{"compound": "the reaction CN* → C* + N* on Mo/N-terminated β-Mo2N(001)", "method": "harmonic transition-state theory on optB88-vdW//rev-vdW-DF2", "remark": "the same calculation in rev-vdW-DF2 missed its lab check on barriers; a lower path, on which other bonds change too, may exist", "log10(k_f/s⁻¹) at 200 °C": -7.0, "log10(k_f/s⁻¹) at 300 °C": -3.5, "log10(k_f/s⁻¹) at 400 °C": -1.0, "log10 of the backward rate constant in site⁻¹ s⁻¹ at 300 °C and unit coverages": -12.0}
{"compound": "the reaction AlH(CH3)2* → Al(CH3)2* + H* on Al-terminated RuAl(100)", "method": "harmonic transition-state theory on optB88-vdW//rev-vdW-DF2", "remark": "the same calculation in rev-vdW-DF2 missed its lab check on barriers", "log10(k_f/s⁻¹) at 200 °C": 3.2, "log10(k_f/s⁻¹) at 300 °C": 5.1, "log10(k_f/s⁻¹) at 400 °C": 6.4, "log10 of the backward rate constant in site⁻¹ s⁻¹ at 300 °C and unit coverages": 11.2, "log10 of the probability of reaction per surface impingement from the gas at 300 °C": 0.0}
{"compound": "CHCHCHCHC(CH)O(a) → CHCHCHCHC(C)O(a) + H(a) on the Ir(211) facet", "method": "harmonic transition-state theory on optB88-vdW//rev-vdW-DF2", "remark": "the same calculation in rev-vdW-DF2 missed its lab check on barriers", "log10(k_f/s⁻¹) at 200 °C": 2.8, "log10(k_f/s⁻¹) at 300 °C": 4.7, "log10(k_f/s⁻¹) at 400 °C": 6.0, "log10 of the backward rate constant in site⁻¹ s⁻¹ at 300 °C and unit coverages": 2.2}
{"compound": "CCC* + C* formation from the star isomer of C4* on the Si-terminated (111) surface of CoSi2", "system": "star-C4: three bare carbon atoms around a fourth", "method": "harmonic transition-state theory on rev-vdW-DF2", "remark": "this method missed its lab check on barriers; the surface itself rearranges", "log10(k_f/s⁻¹) at 200 °C": -0.1, "log10(k_f/s⁻¹) at 300 °C": 2.3, "log10(k_f/s⁻¹) at 400 °C": 4.0}
{"compound": "CH3CCH2* decomposition to CH3CCH* + H* on the Si termination of C49-TiSi2(021) in the a < c < b cell setting", "method": "harmonic transition-state theory on optB88-vdW//rev-vdW-DF2", "remark": "the same calculation in rev-vdW-DF2 missed its lab check on barriers", "log10(k_f/s⁻¹) at 200 °C": 7.9, "log10(k_f/s⁻¹) at 300 °C": 8.7, "log10(k_f/s⁻¹) at 400 °C": 9.4, "log10 of the backward rate constant in site⁻¹ s⁻¹ at 300 °C and unit coverages": 8.0}
{"compound": "the reaction AlH(CH3)Cl* → AlH(CH3)* + Cl* on Al/Rh-terminated RhAl(110)", "method": "harmonic transition-state theory on RPBE//rev-vdW-DF2", "log10(k_f/s⁻¹) at 200 °C": 11.0, "log10(k_f/s⁻¹) at 300 °C": 11.3, "log10(k_f/s⁻¹) at 400 °C": 11.5, "log10 of the probability of reaction per surface impingement from the gas at 300 °C": 0.0}
{"compound": "the reaction N(CH3)2* + CH3OH* → HN(CH3)2* + CH3O* on Mo(110)", "method": "harmonic transition-state theory on RPBE//rev-vdW-DF2", "log10 of the forward rate constant in site⁻¹ s⁻¹ at 200 °C and unit coverages": 8.1, "log10 of the forward rate constant in site⁻¹ s⁻¹ at 300 °C and unit coverages": 8.8, "log10 of the forward rate constant in site⁻¹ s⁻¹ at 400 °C and unit coverages": 9.3, "log10 of the backward rate constant in site⁻¹ s⁻¹ at 300 °C and unit coverages": 2.8}
{"compound": "Ta(NH)Cl* + H* → Ta(NH)* + HCl* on the N-terminated ε-TaN(10-11) surface", "method": "harmonic transition-state theory on rev-vdW-DF2", "remark": "this method missed its lab check on barriers; freeing the products takes more than this barrier; probably too high; only an estimate, as no saddle converged; a reactant or product has no intact minimum", "log10 of the forward rate constant in site⁻¹ s⁻¹ at 200 °C and unit coverages": -18.5, "log10 of the forward rate constant in site⁻¹ s⁻¹ at 300 °C and unit coverages": -12.8, "log10 of the forward rate constant in site⁻¹ s⁻¹ at 400 °C and unit coverages": -8.9}